Calculated properties

r²SCAN+rVV10 run on Bi6NiY5La2SrS2 [P63mc] finished: magnetic moment per atom = 0.00 μB/atom
DFT-HSE06 run on CuGe2BP4 [I-4] finished: calculated minimum vertical gap between the valence and conduction bands = 0.89 eV, calculated electronic band gap E_g with SOC included = 0.74 eV
DFT-r2SCAN run on Al12Ga11Ge2As23(01-13) slab [P3m1] (remark: may be polar) finished: specific surface energy = 0.89 J/m^2
DFT-r2SCAN run on SnTiBa3S7(11-21) slab [P63] finished: specific surface energy = 0.52 J/m^2